Relaxed structures from a DFT study of interstitial Zn at the P core of the Lomer edge dislocation in GaP (F-43m)

They can include metastable forms and reference structures, such as a clean host or a free molecule. Learned potentials proposed many of the starting structures, and made any amorphous part.

The defect in the dipole's cell (Ga280P280Zn), relaxed in r2SCAN:
561
Lattice="19.1433 -19.3605 -1.9294 19.1434 19.3605 1.9258 0 0 15.4207" pbc="T T T"
Ga 27.353 -6.176 -0.054
P 29.306 -4.739 -0.079
Ga 19.195 -17.295 -0.007
P 21.202 -15.917 -0.005
P 17.404 -15.843 -0.007
Ga 19.659 -11.77 -0.005
Ga 23.491 -11.811 -0.007
Ga 15.906 -11.673 -0.003
Ga 12.144 -11.513 -0.001
P 25.486 -10.465 -0.01
P 21.592 -10.39 -0.006
P 10.205 -10.261 -0.002
P 14.074 -10.266 -0.002
P 17.818 -10.341 -0.004
Ga 8.294 -6.42 -0.002
Ga 12.115 -6.419 -0.003
Ga 15.863 -6.316 -0.004
Ga 19.578 -6.229 -0.006
Ga 23.431 -6.221 -0.011
Ga 31.306 -6.133 -0.008
P 10.204 -5.164 -0.003
P 6.46 -5.028 -0.003
P 13.949 -5.029 -0.003
P 17.646 -4.845 -0.004
P 21.451 -4.834 -0.006
P 25.33 -4.789 -0.011
P 33.342 -4.763 0.011
Ga 8.997 -1.193 -0.003
Ga 11.417 -1.194 -0.003
Ga 5.335 -0.793 -0.003
Ga 15.08 -0.793 -0.005
Ga 1.489 -0.713 -0.003
Ga 18.928 -0.716 -0.006
Ga 22.803 -0.669 -0.011
Ga 35.903 -0.664 -0.005
Ga 26.728 -0.574 -0.021
Ga 32.003 -0.53 0.003
Zn 28.773 -3.595 1.844
P 18.837 -18.636 1.926
Ga 21.405 -14.552 1.924
Ga 17.599 -14.491 1.927
P 23.41 -13.204 1.922
P 19.555 -13.133 1.925
P 15.838 -12.996 1.926
Ga 10.204 -8.97 1.926
Ga 14.063 -8.973 1.925
Ga 17.817 -9.002 1.924
Ga 21.591 -9.003 1.922
Ga 25.474 -9.035 1.918
Ga 29.341 -9.037 1.919
P 8.271 -7.71 1.925
P 12.137 -7.71 1.925
P 15.941 -7.631 1.925
P 19.681 -7.596 1.923
P 23.519 -7.621 1.92
P 27.4 -7.577 1.911
Ga 10.206 -3.885 1.925
Ga 6.583 -3.721 1.925
Ga 13.83 -3.722 1.925
Ga 17.442 -3.488 1.923
Ga 21.235 -3.462 1.922
Ga 25.105 -3.389 1.916
Ga 33.56 -3.36 1.941
P 8.454 -2.431 1.925
P 11.96 -2.432 1.925
P 4.932 -2.129 1.926
P 15.482 -2.13 1.924
P 19.253 -2.065 1.923
P 23.073 -2.032 1.922
P 35.625 -2.025 1.928
P 26.984 -1.925 1.907
Ga 7.867 1.831 1.924
Ga 12.551 1.83 1.923
Ga 3.902 2.014 1.924
Ga 16.52 2.012 1.923
Ga 20.375 2.06 1.922
Ga 24.155 2.127 1.918
Ga 34.579 2.166 1.895
Ga 27.702 2.566 1.919
Ga 31.006 2.568 1.922
P 10.209 2.985 1.923
P 6 3.331 1.924
P 14.419 3.329 1.923
P 18.364 3.44 1.923
P 22.178 3.495 1.922
P 25.756 3.762 1.923
P 32.949 3.769 1.924
P 29.353 4.112 1.926
Ga 8.267 7.413 1.921
Ga 12.144 7.415 1.922
Ga 16.062 7.554 1.923
Ga 19.898 7.588 1.924
Ga 23.648 7.685 1.923
Ga 27.41 7.847 1.924
P 10.204 8.879 1.921
P 14.064 8.903 1.922
P 17.962 8.971 1.924
P 21.737 9.019 1.924
P 25.479 9.093 1.924
Ga 23.688 13.045 1.923
Ga 19.968 13.135 1.924
Ga 16.102 13.157 1.928
P 18.095 14.532 1.927
P 21.904 14.516 1.924
P 31.782 -1.798 1.965
Ga 29.648 -1.592 3.45
P 25.486 -10.464 3.848
Ga 31.308 -6.131 3.843
P 21.449 -4.834 3.85
P 25.322 -4.783 3.848
P 12.134 11.79 3.848
Ga 19.194 -17.296 3.86
P 21.201 -15.917 3.853
P 17.408 -15.838 3.866
Ga 19.659 -11.769 3.854
Ga 23.491 -11.81 3.85
Ga 15.906 -11.673 3.855
Ga 12.143 -11.512 3.854
P 21.592 -10.39 3.851
P 10.205 -10.261 3.853
P 14.074 -10.266 3.854
P 17.818 -10.341 3.853
Ga 8.294 -6.42 3.853
Ga 12.115 -6.419 3.853
Ga 15.863 -6.317 3.853
Ga 19.577 -6.229 3.852
Ga 23.428 -6.221 3.851
Ga 27.341 -6.172 3.868
P 10.204 -5.164 3.853
P 6.46 -5.028 3.853
P 13.949 -5.029 3.853
P 17.645 -4.845 3.851
P 33.353 -4.774 3.852
P 29.302 -4.72 3.86
Ga 8.999 -1.193 3.852
Ga 11.418 -1.194 3.853
Ga 5.342 -0.793 3.853
Ga 15.079 -0.793 3.852
Ga 1.506 -0.714 3.855
Ga 18.925 -0.716 3.852
Ga 22.795 -0.67 3.853
Ga 35.955 -0.671 3.854
Ga 26.7 -0.568 3.856
Ga 32.229 -0.462 3.876
P 7.436 0.516 3.852
P 12.982 0.514 3.852
P 3.543 0.669 3.854
P 16.881 0.666 3.851
P 20.747 0.715 3.851
P 24.61 0.801 3.854
P 34.212 0.882 3.874
P 28.225 1.284 3.851
P 30.496 1.278 3.853
Ga 10.208 4.451 3.851
Ga 6.157 4.713 3.852
Ga 14.26 4.713 3.851
Ga 18.155 4.807 3.851
Ga 21.967 4.854 3.851
Ga 25.657 5.085 3.851
Ga 33.046 5.09 3.853
Ga 29.35 5.361 3.852
P 8.249 5.969 3.85
P 12.166 5.969 3.85
P 16.148 6.158 3.851
P 20.009 6.22 3.852
P 23.72 6.359 3.851
P 27.416 6.564 3.852
P 31.283 6.565 3.852
Ga 14.071 10.335 3.85
Ga 17.958 10.361 3.852
Ga 21.734 10.359 3.851
Ga 25.489 10.387 3.852
P 16.027 11.746 3.852
P 23.611 11.73 3.851
P 19.869 11.766 3.852
Ga 18.318 15.906 3.853
Ga 22.113 15.873 3.852
P 20.306 17.299 3.853
P 18.801 -18.646 5.781
Ga 21.403 -14.553 5.782
Ga 17.601 -14.491 5.794
P 23.409 -13.204 5.778
P 19.555 -13.131 5.785
P 15.837 -12.997 5.783
Ga 10.204 -8.97 5.781
Ga 14.063 -8.973 5.781
Ga 17.817 -9.002 5.781
Ga 21.59 -9.003 5.779
Ga 25.468 -9.044 5.783
P 8.271 -7.709 5.781
P 12.137 -7.709 5.781
P 15.941 -7.631 5.781
P 19.681 -7.596 5.78
P 23.52 -7.622 5.779
P 27.396 -7.592 5.79
Ga 10.206 -3.885 5.78
Ga 6.58 -3.721 5.781
Ga 13.833 -3.721 5.78
Ga 17.453 -3.488 5.779
Ga 21.263 -3.459 5.777
Ga 25.179 -3.386 5.777
Ga 33.514 -3.374 5.774
Ga 29.272 -3.261 5.769
P 8.452 -2.431 5.78
P 11.961 -2.432 5.781
P 4.926 -2.13 5.78
P 15.488 -2.13 5.779
P 19.269 -2.067 5.778
P 23.116 -2.034 5.777
P 35.589 -2.027 5.777
P 27.092 -1.931 5.786
P 31.621 -1.898 5.758
Ga 7.867 1.831 5.78
Ga 12.551 1.83 5.78
Ga 3.901 2.013 5.783
Ga 16.52 2.012 5.779
Ga 20.376 2.059 5.781
Ga 24.154 2.127 5.786
Ga 34.586 2.172 5.826
Ga 27.699 2.567 5.785
Ga 31.007 2.568 5.785
P 10.208 2.984 5.779
P 5.999 3.33 5.78
P 14.419 3.329 5.779
P 18.364 3.44 5.78
P 22.178 3.496 5.782
P 25.754 3.764 5.78
P 32.95 3.771 5.784
P 29.353 4.111 5.778
Ga 8.267 7.413 5.779
Ga 12.144 7.415 5.778
Ga 16.062 7.554 5.779
Ga 19.898 7.587 5.78
Ga 23.648 7.685 5.779
Ga 27.41 7.847 5.78
P 10.204 8.879 5.777
P 14.064 8.903 5.778
P 17.963 8.97 5.78
P 21.737 9.019 5.779
P 25.479 9.094 5.779
Ga 23.689 13.045 5.779
Ga 16.11 13.148 5.781
Ga 19.97 13.133 5.781
P 18.098 14.53 5.779
P 21.906 14.516 5.779
Ga 19.176 -17.301 7.71
P 17.375 -15.864 7.711
P 21.189 -15.923 7.706
Ga 19.66 -11.767 7.71
Ga 23.489 -11.812 7.708
Ga 15.905 -11.672 7.71
Ga 12.141 -11.511 7.71
P 25.486 -10.469 7.708
P 21.594 -10.389 7.708
P 10.204 -10.26 7.709
P 14.072 -10.265 7.709
P 17.817 -10.341 7.709
Ga 8.294 -6.419 7.709
Ga 12.116 -6.418 7.708
Ga 15.866 -6.315 7.708
Ga 19.584 -6.226 7.707
Ga 23.439 -6.217 7.706
Ga 27.367 -6.135 7.703
Ga 31.329 -6.129 7.699
P 10.205 -5.164 7.708
P 6.46 -5.028 7.708
P 13.951 -5.029 7.708
P 17.65 -4.844 7.706
P 21.459 -4.832 7.705
P 25.342 -4.779 7.705
P 33.353 -4.768 7.705
P 29.348 -4.663 7.71
Ga 8.997 -1.193 7.708
Ga 11.417 -1.194 7.708
Ga 5.33 -0.794 7.708
Ga 15.083 -0.794 7.707
Ga 1.48 -0.716 7.71
Ga 18.935 -0.717 7.707
Ga 22.816 -0.672 7.707
Ga 35.887 -0.668 7.709
Ga 26.757 -0.576 7.715
Ga 31.945 -0.569 7.708
P 7.429 0.513 7.707
P 12.984 0.513 7.707
P 3.528 0.665 7.708
P 16.887 0.664 7.706
P 20.759 0.712 7.706
P 24.639 0.787 7.708
P 34.071 0.798 7.713
P 28.23 1.281 7.708
P 30.473 1.286 7.709
Ga 10.208 4.45 7.707
Ga 6.155 4.712 7.708
Ga 14.26 4.713 7.707
Ga 18.156 4.807 7.707
Ga 21.967 4.854 7.71
Ga 25.657 5.086 7.709
Ga 33.041 5.092 7.712
Ga 29.35 5.358 7.708
P 8.249 5.968 7.706
P 12.166 5.969 7.706
P 16.148 6.158 7.707
P 20.009 6.221 7.708
P 23.719 6.36 7.707
P 27.417 6.563 7.707
P 31.28 6.567 7.708
Ga 10.205 10.322 7.706
Ga 14.073 10.333 7.707
Ga 17.96 10.359 7.708
Ga 21.735 10.359 7.707
Ga 25.489 10.387 7.707
P 16.029 11.745 7.709
P 23.611 11.73 7.707
P 12.14 11.793 7.704
P 19.87 11.765 7.708
Ga 18.294 15.904 7.707
Ga 22.104 15.873 7.707
P 20.29 17.296 7.706
P 18.794 -18.648 9.636
Ga 21.398 -14.557 9.632
Ga 17.592 -14.5 9.632
P 23.404 -13.211 9.631
P 19.549 -13.137 9.633
P 15.835 -12.999 9.636
Ga 10.204 -8.969 9.637
Ga 14.064 -8.972 9.636
Ga 17.819 -9 9.635
Ga 21.595 -9 9.634
Ga 25.479 -9.031 9.63
P 8.271 -7.709 9.636
P 12.138 -7.709 9.636
P 15.943 -7.63 9.635
P 19.685 -7.595 9.634
P 23.525 -7.618 9.633
P 27.413 -7.569 9.628
Ga 10.206 -3.884 9.636
Ga 6.577 -3.72 9.636
Ga 13.834 -3.72 9.635
Ga 17.458 -3.487 9.634
Ga 21.277 -3.457 9.633
Ga 25.214 -3.378 9.632
Ga 33.482 -3.374 9.637
Ga 29.351 -3.224 9.629
P 8.45 -2.431 9.635
P 11.961 -2.432 9.636
P 4.92 -2.131 9.636
P 15.491 -2.131 9.634
P 19.277 -2.068 9.634
P 23.135 -2.036 9.633
P 35.562 -2.032 9.635
P 27.143 -1.933 9.633
P 31.556 -1.925 9.634
Ga 7.862 1.829 9.635
Ga 12.552 1.829 9.634
Ga 3.891 2.01 9.636
Ga 16.523 2.011 9.634
Ga 20.381 2.057 9.634
Ga 24.164 2.118 9.637
Ga 34.538 2.124 9.644
Ga 27.7 2.564 9.636
Ga 31.001 2.566 9.638
P 10.207 2.982 9.633
P 5.993 3.327 9.634
P 14.421 3.328 9.634
P 18.368 3.439 9.634
P 22.185 3.491 9.635
P 25.756 3.762 9.635
P 32.944 3.766 9.637
P 29.35 4.111 9.636
Ga 8.268 7.411 9.634
Ga 12.146 7.413 9.634
Ga 16.063 7.554 9.635
Ga 19.898 7.588 9.635
Ga 23.649 7.685 9.635
Ga 27.411 7.847 9.635
P 10.207 8.879 9.633
P 14.065 8.902 9.634
P 17.963 8.971 9.636
P 21.737 9.019 9.635
P 25.48 9.093 9.634
Ga 23.688 13.046 9.635
Ga 19.969 13.135 9.636
Ga 16.112 13.15 9.636
P 18.095 14.532 9.636
P 21.904 14.516 9.635
P 25.484 -10.473 11.549
P 29.35 -4.654 11.549
Ga 19.182 -17.299 11.56
P 17.386 -15.855 11.557
P 21.193 -15.921 11.56
Ga 19.658 -11.77 11.558
Ga 23.488 -11.815 11.555
Ga 15.905 -11.673 11.562
Ga 12.142 -11.512 11.563
P 21.592 -10.392 11.558
P 10.204 -10.26 11.564
P 14.073 -10.266 11.563
P 17.817 -10.341 11.561
Ga 8.294 -6.419 11.564
Ga 12.116 -6.418 11.563
Ga 15.867 -6.315 11.563
Ga 19.586 -6.226 11.561
Ga 23.443 -6.214 11.559
Ga 27.374 -6.13 11.553
Ga 31.323 -6.126 11.559
P 10.205 -5.164 11.563
P 6.459 -5.028 11.563
P 13.951 -5.028 11.563
P 17.651 -4.844 11.562
P 21.462 -4.832 11.561
P 25.347 -4.777 11.559
P 33.348 -4.768 11.567
Ga 8.996 -1.193 11.562
Ga 11.416 -1.193 11.563
Ga 5.328 -0.794 11.563
Ga 15.084 -0.793 11.562
Ga 1.474 -0.716 11.565
Ga 18.937 -0.717 11.561
Ga 22.821 -0.673 11.561
Ga 35.876 -0.67 11.565
Ga 26.773 -0.582 11.562
Ga 31.923 -0.584 11.577
P 7.427 0.513 11.562
P 12.985 0.513 11.562
P 3.524 0.664 11.564
P 16.888 0.664 11.561
P 20.762 0.711 11.561
P 24.647 0.782 11.562
P 34.053 0.788 11.566
P 28.23 1.284 11.565
P 30.471 1.286 11.565
Ga 10.208 4.448 11.56
Ga 6.154 4.71 11.561
Ga 14.261 4.712 11.561
Ga 18.156 4.806 11.561
Ga 21.967 4.854 11.561
Ga 25.658 5.084 11.563
Ga 33.04 5.09 11.563
Ga 29.348 5.358 11.564
P 8.248 5.965 11.56
P 12.166 5.967 11.56
P 16.149 6.156 11.561
P 20.009 6.22 11.562
P 23.721 6.359 11.562
P 27.416 6.564 11.562
P 31.279 6.566 11.563
Ga 10.208 10.326 11.558
Ga 14.074 10.335 11.561
Ga 17.959 10.361 11.563
Ga 21.734 10.36 11.562
Ga 25.489 10.387 11.562
P 16.028 11.748 11.565
P 23.611 11.73 11.562
P 12.141 11.798 11.559
P 19.869 11.767 11.563
Ga 18.277 15.907 11.564
Ga 22.096 15.874 11.563
P 20.278 17.295 11.562
P 18.812 -18.642 13.489
Ga 21.404 -14.553 13.486
Ga 17.6 -14.493 13.482
P 23.409 -13.205 13.486
P 19.555 -13.133 13.486
P 15.837 -12.998 13.49
Ga 10.204 -8.97 13.491
Ga 14.063 -8.973 13.49
Ga 17.817 -9.002 13.489
Ga 21.59 -9.004 13.485
Ga 25.467 -9.048 13.473
P 8.271 -7.71 13.491
P 12.137 -7.709 13.49
P 15.941 -7.631 13.49
P 19.682 -7.597 13.487
P 23.52 -7.623 13.482
P 27.393 -7.602 13.455
Ga 10.205 -3.884 13.491
Ga 6.577 -3.72 13.491
Ga 13.834 -3.72 13.49
Ga 17.456 -3.487 13.489
Ga 21.272 -3.457 13.489
Ga 25.206 -3.382 13.49
Ga 33.479 -3.371 13.501
Ga 29.334 -3.24 13.49
P 8.45 -2.431 13.49
P 11.961 -2.432 13.49
P 4.921 -2.131 13.491
P 15.49 -2.131 13.489
P 19.274 -2.067 13.489
P 23.13 -2.037 13.488
P 35.565 -2.032 13.494
P 27.133 -1.936 13.488
P 31.558 -1.921 13.518
Ga 7.864 1.829 13.489
Ga 12.551 1.83 13.489
Ga 3.895 2.011 13.489
Ga 16.521 2.011 13.488
Ga 20.377 2.059 13.487
Ga 24.158 2.122 13.483
Ga 34.556 2.139 13.477
Ga 27.701 2.561 13.497
Ga 31.001 2.568 13.492
P 10.208 2.983 13.489
P 5.995 3.328 13.489
P 14.42 3.329 13.489
P 18.365 3.44 13.488
P 22.181 3.494 13.487
P 25.757 3.76 13.49
P 32.946 3.766 13.489
P 29.348 4.111 13.492
Ga 8.269 7.41 13.485
Ga 12.146 7.413 13.486
Ga 16.063 7.553 13.488
Ga 19.898 7.588 13.489
Ga 23.648 7.685 13.489
Ga 27.411 7.847 13.49
P 10.207 8.877 13.484
P 14.066 8.901 13.487
P 17.962 8.971 13.491
P 21.737 9.019 13.489
P 25.48 9.093 13.49
Ga 23.687 13.046 13.489
Ga 19.966 13.137 13.491
Ga 16.108 13.153 13.493
P 18.091 14.533 13.492
P 21.902 14.517 13.49
P 7.432 0.515 15.418
P 12.983 0.514 15.417
P 3.534 0.667 15.418
P 16.883 0.666 15.416
P 20.751 0.714 15.414
P 24.624 0.793 15.409
P 34.104 0.822 15.403
P 28.23 1.269 15.422
P 30.478 1.286 15.419
Ga 10.208 4.45 15.415
Ga 6.156 4.712 15.415
Ga 14.26 4.713 15.416
Ga 18.155 4.807 15.416
Ga 21.967 4.854 15.415
Ga 25.657 5.085 15.416
Ga 33.043 5.09 15.415
Ga 29.35 5.359 15.418
P 8.249 5.968 15.415
P 12.166 5.969 15.415
P 16.148 6.158 15.416
P 20.009 6.221 15.416
P 23.72 6.36 15.417
P 27.417 6.564 15.418
P 31.282 6.566 15.417
Ga 10.207 10.32 15.41
Ga 14.073 10.333 15.413
Ga 17.957 10.362 15.419
Ga 21.734 10.359 15.417
Ga 25.489 10.387 15.417
P 16.026 11.749 15.421
P 23.611 11.73 15.416
P 12.143 11.79 15.412
P 19.869 11.766 15.417
Ga 18.278 15.907 15.421
Ga 22.097 15.874 15.418
P 20.28 17.295 15.419
